NaZn2AlSe4 [P1] by N12 -> formation energy -0.70 eV/atom
Y<sub>6</sub>Te<sub>2</sub>S [C2/m] by MS0 (remark: doubtful: it includes the strain energy of another functional's geometry) -> formation energy -1.04 eV/atom
HfNb<sub>3</sub>Mo<sub>2</sub>Ge<sub>4</sub> [Amm2] by PET-OMat-S (machine-learned potential) -> formation energy -0.36 eV/atom
Ni<sub>3</sub>Li [I4/mmm] by PBEsol -> formation energy 0.05 eV/atom
Sr<sub>4</sub>Cr<sub>2</sub>C [I4<sub>1</sub>/amd] by MS-PBEl (remark: not the ground state; doubtful: it includes the strain energy of another functional's geometry) -> formation energy 0.61 eV/atom
Ca2Al2S5 [P-3m1] by rev-vdW-DF2 -> formation energy -1.66 eV/atom
HfIr5Sn4 [P4/mmm] by HSE06 (remark: doubtful: it includes the strain energy of another functional's geometry) -> formation energy -0.29 eV/atom
ordered Sr<sub>0.5</sub>Ca<sub>1.5</sub>IrAgN [Fmmm] by PBEsol -> formation energy -0.57 eV/atom
IrC<sub>4</sub>N<sub>2</sub>H<sub>4</sub>Br<sub>2</sub> [Cmmm] by r2SCAN+rVV10 -> formation energy -0.12 eV/atom
CuMoO<sub>4</sub> [C2/c] by vdW-DF (remark: doubtful: it includes the strain energy of another functional's geometry) -> formation energy -1.68 eV/atom; vs experiment: CuMoO4 (P-1): formation enthalpy = -225 kcal/mol, or -1.63 eV/atom (298 K)
Ti3AlTe6 [R-3] by vdW-DF-cx (remark: doubtful: it includes the strain energy of another functional's geometry) -> formation energy -0.61 eV/atom
WZnAl2 [I-4m2] by PET-OMAD-S (machine-learned potential) -> formation energy -0.10 eV/atom